The reaction Ru(acac)2(CO)2 → C12H13O6Ru* + H* (by C-H scission, with the H going to the surface's N; Ru(acac)2(CO)2 = bis(acetylacetonato)dicarbonylruthenium) at a full inhibitor layer of butanethiol (bound by BuSH → C4H9S* + ½ H2; 5.6 per nm²) on bare TiN(100) surface (cell footprint 1.78 nm², gas pressure set to 10 Pa) was studied in transition-state theory on optB88-vdW//r2SCAN+rVV10 (remark: not checked against measurements; from a constrained structure, not a true saddle; the inhibitors move aside, over an unknown barrier; the reference layer relaxed to a lower form; with estimated vibrations), where its activation energy for reaction out of the adsorbed state from the Arrhenius equation at 250 °C equals 5.23 eV, its log10 k_fwd (k_fwd in s⁻¹, adsorbed reactant) at 250 °C equals -40.6 and its log10 of the probability of reaction per gas-surface collision at 250 °C equals -54.2. The reaction HfCp(NMe2)3 → C11H22HfN3* + H* (by C-H scission; HfCp(NMe2)3 = (cyclopentadienyl)tris(dimethylamido)hafnium) at a full inhibitor layer of (dimethylamino)dimethyl(octyl)silane (bound by SiMe2(nOct)(NMe2) → SiC11H26N* + CH3*; 1.3 per nm²), less one molecule per cell, on bare W(110) (1.48 nm² cell, gas at 10 Pa) was studied in transition-state theory on r2SCAN+rVV10 (remark: not checked against measurements; the inhibitors move aside, over an unknown barrier; with estimated vibrations), where its activation energy for reaction out of the adsorbed state from the Arrhenius equation at 250 °C equals 0.81 eV, its log10 A (s⁻¹), reaction from the adsorbed state, 250 °C equals 13.1, its log10 k_fwd (k_fwd in s⁻¹, adsorbed reactant) at 250 °C equals 5.3, its log10 of the rate constant of the reverse reaction in s⁻¹ at 250 °C equals 0.7 and its log10 of the probability of reaction per gas-surface collision at 250 °C equals 0.0. Within transition-state theory on optB88-vdW//r2SCAN+rVV10, the reaction [C4H9S]* + HfCl4 → Cl* + [C4H9S]HfCl3 at a full inhibitor layer of butanethiol (bound by BuSH → C4H9S* + ½ H2; 5.9 per nm²), less one molecule per cell, on bare Cu(100) slab (cell footprint 1.01 nm², gas pressure set to 10 Pa) (remark: not checked against measurements; from a constrained structure, not a true saddle; the reference layer relaxed to a lower form; the top may be a constrained point on the way into the layer; with estimated vibrations) is found to have an activation energy for reaction out of the adsorbed state from the Arrhenius equation at 250 °C of 0.87 eV, a log10 k_fwd (k_fwd in s⁻¹, adsorbed reactant) at 250 °C of 4.9, a log10 of the rate constant of the reverse reaction in s⁻¹ at 250 °C of 6.7 and a log10 of the probability of reaction per gas-surface collision at 250 °C of -7.0. Within transition-state theory on r2SCAN+rVV10, the reaction O-H* + RuCpEt(CO)2 → O-RuEt(CO)2* + CpH (RuCpEt(CO)2 = dicarbonyl(cyclopentadienyl)(ethyl)ruthenium) at a full inhibitor layer of bis(dimethylamino)dimethylsilane (bound by SiMe2(NMe2)2 + H* → SiC4H12N* + C2H7N; 2.1 per nm²) on amorphous SiO2 with 4.1 OH per nm² (1.45 nm² cell, gas at 10 Pa) (remark: not checked against measurements; an unconfirmed saddle; one patch of a glass that a learned potential made; the slab has a lower form; with estimated vibrations) is found to have an activation energy for reaction out of the adsorbed state from the Arrhenius equation at 250 °C of 2.22 eV, a log10 A (s⁻¹), reaction from the adsorbed state, 250 °C of 12.0, a log10 k_fwd (k_fwd in s⁻¹, adsorbed reactant) at 250 °C of -9.4, a log10 of the rate constant of the reverse reaction in s⁻¹ at 250 °C of 12.3 and a log10 of the probability of reaction per gas-surface collision at 250 °C of -20.9.